Calculations on the Al_Ti substitutional defect in the TiN(001)/m-HfO$_{2}$(010)/TiN(001) heterostructure (at interface 1, in the electrode monolayer next to the oxide, with 5 N–defect and 1 O–defect bonds, 9.4×10¹³ cm⁻²) with DFT-HSE06 (remark: one site in one model; only its sign was checked against measurements) yield a ΔΦ$_{e}$, positive for increasing effective work function of -0.01 eV.